Calculated properties

Formula & Symmetry & System & Theory & Remark & Result & experimental value \\
\hline
CoNbTaTi & No. 216 & - & MACE-MPA-0 (machine-learned potential) & - & lowest ω_opt(Γ) (< 0 if imaginary) 150.6 1/cm & - \\
CBrN & No. 160 & on the lattice of CIN & LDA & - & C33 52.97 GPa; C44 1.96 GPa; Hill-averaged Poisson ratio 0.173 & - \\
RuAl2 & I4/mmm & - & SG4 & - & cell volume per atom 13.7 Å^3/atom & - \\
zinc-blende CdSe & F-43m & +0.75% uniaxial strain along [111] & PBEsol & - & theoretical lowest direct bandgap 0.464 eV & unstrained CdSe (sphalerite, F-43m): band gap 1.7 eV (300 K, direct) \\
AuCu3-type Pd3Y & - & - & PBEsol & - & crystallographic density Dx 10.15 g/cm³; ⟨dNN⟩ 2.869 Å; lattice constant a 4.057 Å; ⟨d⟩ from the Y site to its 12 NNs 2.869 Å & a = 4.076 Å (ordered Cu3Au type) \\
Ni4MnPtFe2 & No. 123 & - & LDA & - & E_form -0.01 eV/atom & - \\
Ni6TiSi & No. 123 & - & PET-OMat-S (machine-learned potential) & - & C44 126.6 GPa; Hill-averaged Poisson ratio 0.298; polycrystalline longitudinal elastic wave velocity vl 6.449 km s⁻¹; vt (polycrystal) 3.462 km s⁻¹; Debye characteristic temperature from elastic data 514.6 K & - \\
ordered CoGa0.8Al0.2 & No. 123 & - & PBEsol & - & cell volume per atom 11.4 Å^3/atom & - \\
N-niobium pentoxide & No. 12 & -1.2% biaxial strain in the (001) plane & r2SCAN & - & strain-induced change in total energy 5.151 meV/atom; average in-plane stress (σxx + σyy)/2 (tensile > 0) -4.880 GPa & - \\
Co3Ir3W2 & No. 187 & +1.5% biaxial strain in the (11-20) plane, other dimensions held & PET-OMat-S (machine-learned potential) & - & strain-induced change in total energy 12.76 meV/atom; average in-plane stress (σxx + σyy)/2 (tensile > 0) 9.852 GPa & - \\
ordered Cd0.375Hg0.125Zn0.5Te & No. 160 & - & PET-OMat-S (machine-learned potential) & without LO-TO splitting & ω_max(Γ) 179 1/cm & - \\
NbNaRb2O4 & No. 121 & - & vdW-DF2 & - & theoretical band gap Eg 2.83 eV & - \\
Zr2S & P63/mmc & - & r2SCAN & - & lattice constant a 3.446 Å; lattice parameter c 11.92 Å; crystallographic density Dx 5.810 g/cm³; ⟨dNN⟩ 2.653 Å; shortest S–X distance (X in the first shell) 2.653 Å; maximum distance from S to its first-shell neighbors 2.653 Å & - \\
AlIn5P3Sb3 & No. 156 & - & SevenNet-0 (machine-learned potential) & - & C44 10.99 GPa; Hill-averaged Poisson ratio 0.353; Vickers hardness predicted by an empirical model 2.073 GPa; polycrystalline longitudinal elastic wave velocity vl 3.532 km s⁻¹; vt (polycrystal) 1.686 km s⁻¹; Debye characteristic temperature from elastic data 181.0 K & - \\
AuLuBaS2Te & No. 63 & - & HSE06 & doubtful: differences from other cells or methods may come from unequal k-meshes, smearings or other settings & theoretical band gap Eg 1.39 eV & - \\
CoGaO3 & P63/mmc & - & MACE-MPA-0 (machine-learned potential) & - & C44 60.33 GPa; Hill-averaged Poisson ratio 0.395 & - \\
CdPt2Sc & No. 123 & - & PBEsol & without LO-TO splitting & ω_max(Γ) 284 1/cm & - \\
C24H20Si & No. 114 & +1% biaxial strain in the (110) plane & r²SCAN+D3(BJ)-ATM & - & electron effective mass m* 1.94 mₑ & - \\
Ir2BC & No. 187 & - & SevenNet-l3i5 (machine-learned potential) & - & cell volume per atom 11.0 Å^3/atom & - \\
ZrCaN2 & No. 166 & on the lattice of SrZrN2 & PBEsol & without LO-TO splitting & ω_max(Γ) 546 1/cm & - \\
SnCoNi2 & No. 216 & - & HISS & - & net magnetic moment μ 0.69 μB per atom & - \\
Nb4InGaC2 & P-6m2 & - & r2SCAN & - & R at 589 nm 46.77 %; n at 589 nm 3.935; extinction coefficient at 589 nm 2.284; n at 193 nm 2.052; extinction coefficient at 193 nm 2.360 & - \\
Cr3Pd7 & C2/m & no spin & LDA & - & near-Fermi-level density of states (DOS, window half-width ≈ 0.4 eV) 1.343 states/eV per atom & - \\
NiFe3Cu4 & No. 115 & - & HSE06 & - & theoretical band gap Eg 0.00 eV & - \\
MgCaLi2Br6 & No. 146 & - & PBEsol & without LO-TO splitting & ω_max(Γ) 290 1/cm & - \\
Sb4S3 & No. 166 & +1% biaxial strain in the (0001) plane & r²SCAN+rVV10 & - & cell volume per atom 26.5 Å^3/atom & - \\
Ru3Ba2O8 & No. 12 & - & MS-B86bl & - & near-Fermi-level density of states (DOS, window half-width ≈ 0.4 eV) 0.624 states/eV per atom & - \\
Pd4Fe3Si & No. 139 & - & HSE06 & not the ground state & E_form -0.44 eV/atom & - \\
ordered Hf0.5Zr0.5OSe & No. 25 & at 10 GPa & PBEsol & - & lowest ω_opt(Γ) (< 0 if imaginary) 61.60 1/cm & - \\
C5H6N2O5 & No. 2 & +1.2% biaxial strain in the (001) plane & r²SCAN+D3(BJ) & - & hole conductivity effective mass (directional harmonic mean) 2.193 mₑ; strain-induced change in total energy 0.217 meV/atom; average in-plane stress (σxx + σyy)/2 (tensile > 0) 0.350 GPa & - \\
Y2AsPO6 & R3m & - & HSE06 & - & theoretical band gap Eg 4.87 eV & - \\
Pt2Ta & No. 71 & - & PBEsol & - & lowest ω_opt(Γ) (< 0 if imaginary) 109.5 1/cm & - \\